Computed values

We ran DFT (r2SCAN) on Ba4Nb2O9 (P63/m, no. 176) and found that its modulus of elasticity in shear is 33 GPa and its Young's modulus is 88 GPa. When eta-Ti3NiAl2N is calculated with DFT (r2SCAN), the modulus of elasticity in shear is 135 GPa and the Young's modulus is 323 GPa. When Zn2SeS (P-4m2) is calculated with DFT (r2SCAN), the modulus of elasticity in shear is 33 GPa and the Young's modulus is 85 GPa. When Pd6Cd2H (Fm-3m) is calculated with DFT (r2SCAN), the modulus of elasticity in shear is 36 GPa and the Young's modulus is 100 GPa. When SmInS3 (Pmc21, no. 26) is calculated with r2SCAN+rVV10, the modulus of elasticity in shear is 33 GPa and the Young's modulus is 86 GPa. When K3Pd2O4 (Cmcm, no. 63) is calculated with DFT (r2SCAN), the modulus of elasticity in shear is 17 GPa and the Young's modulus is 45 GPa. When Sr2GeTe2S2 (P21/m) is calculated with r2SCAN+rVV10, the modulus of elasticity in shear is 20 GPa and the Young's modulus is 51 GPa. When SrInBi (Pnma) is calculated with DFT (r2SCAN), the modulus of elasticity in shear is 12 GPa and the Young's modulus is 33 GPa. We ran DFT (r2SCAN) on orthorhombic perovskite LaCrO3 and found that its modulus of elasticity in shear is 98 GPa and its Young's modulus is 250 GPa. When Ta3Te4Se2 (C2/m) is calculated with r2SCAN+rVV10, the modulus of elasticity in shear is 25 GPa and the Young's modulus is 62 GPa. We ran DFT (r2SCAN) on cubic Laves phase YRh2 and found that its modulus of elasticity in shear is 67 GPa and its Young's modulus is 176 GPa. We ran DFT (r2SCAN) on Sn3SbTe2 (Pnma, no. 62) and found that its modulus of elasticity in shear is 21 GPa and its Young's modulus is 54 GPa. We ran r2SCAN+rVV10 on 1T-HfS2 and found that its modulus of elasticity in shear is 27 GPa and its Young's modulus is 66 GPa. When Zr4Co2In5 (P2/m, no. 10) is calculated with r2SCAN+rVV10, the modulus of elasticity in shear is 63 GPa and the Young's modulus is 158 GPa. We ran DFT (r2SCAN) on SrLa2WO7 (P21/c) and found that its modulus of elasticity in shear is 53 GPa and its Young's modulus is 137 GPa. We ran r2SCAN+U on Li3Mn3Ti2O10 (P-1, no. 2) and found that its modulus of elasticity in shear is 66 GPa and its Young's modulus is 165 GPa. We ran DFT-PBEsol on SrCo2In9 (P6/mmm, no. 191) and found that its modulus of elasticity in shear is 32 GPa and its Young's modulus is 82 GPa. We ran r2SCAN+rVV10 on PbGeSe2 (Pm, no. 6) and found that its modulus of elasticity in shear is 13 GPa and its Young's modulus is 34 GPa. We ran r2SCAN+rVV10 on double perovskite Ba2SmSbO6 and found that its modulus of elasticity in shear is 80 GPa and its Young's modulus is 203 GPa. When Y2O2(O2) (C2/m, no. 12) is calculated with r2SCAN+rVV10, the modulus of elasticity in shear is 45 GPa and the Young's modulus is 123 GPa. We ran DFT (r2SCAN) on Ca2NH (Fd-3m) and found that its modulus of elasticity in shear is 44 GPa and its Young's modulus is 105 GPa. We ran r2SCAN+rVV10 on stannite CuZn2GaSe4 (I-42m) and found that its modulus of elasticity in shear is 31 GPa and its Young's modulus is 81 GPa. When Sc6Co5 (Immm, no. 71) is calculated with DFT (r2SCAN), the modulus of elasticity in shear is 50 GPa and the Young's modulus is 126 GPa. When As3Te2 (R-3m, no. 166) is calculated with r2SCAN+rVV10, the modulus of elasticity in shear is 14 GPa and the Young's modulus is 37 GPa. We ran DFT (r2SCAN) on KCrSnS4 (Pm) and found that its modulus of elasticity in shear is 22 GPa and its Young's modulus is 56 GPa. When PtSi3P2 (P1) is calculated with DFT (r2SCAN), the modulus of elasticity in shear is 91 GPa and the Young's modulus is 223 GPa. We ran r2SCAN+rVV10 on BaSiP2 (C2/c, no. 15) and found that its modulus of elasticity in shear is 34 GPa and its Young's modulus is 86 GPa. When jadeite (NaAlSi2O6) (C2/c, no. 15) is calculated with DFT (r2SCAN), the modulus of elasticity in shear is 88 GPa and the Young's modulus is 219 GPa. In the lab, NaAlSi2O6 (C2/c) shows a shear modulus of 84 GPa (clinopyroxene). We ran DFT (r2SCAN) on ordered Cd0.2Zn0.8S (I-4, no. 82) and found that its modulus of elasticity in shear is 31 GPa and its Young's modulus is 81 GPa. We ran DFT (r2SCAN) on Ti2Ta3B6 (Cmmm, no. 65) and found that its modulus of elasticity in shear is 233 GPa and its Young's modulus is 545 GPa. We ran r2SCAN+rVV10 on Rb3TlO3 (P21/c, no. 14) and found that its modulus of elasticity in shear is 10 GPa and its Young's modulus is 27 GPa. When Mn3Ga2O8 (C2/m, no. 12) is calculated with r2SCAN+U, the modulus of elasticity in shear is 65 GPa and the Young's modulus is 165 GPa.